Simulation summary

| formula | theory | net magnetization [Bohr magnetons per atom] |
|---|---|---|
| CrB-type AlHf | r²SCAN | 0.0 |